Relaxed structures from a DFT study of the gas-phase ligand exchange ReF6 + BCl3 → ReClF5 + BCl2F

They can include metastable forms and fragments. Learned potentials proposed many of the starting structures.

An intermediate (1 B, 3 Cl, 6 F and 1 Re atoms, doublet), relaxed in ωB97X-D3(BJ):
11
pbc="F F F"
Re -0.248 0.54 0.97
F 1.02 0.016 -0.71
F 1.354 1.388 1.07
F -0.869 1.923 -0.074
F -0.437 1.518 2.534
F -1.926 0.121 1.56
F 0.502 -0.894 1.844
Cl 0.138 -0.153 -3.237
B 0.437 -0.932 -1.68
Cl 1.275 -2.487 -1.642
Cl -1.246 -1.04 -0.636
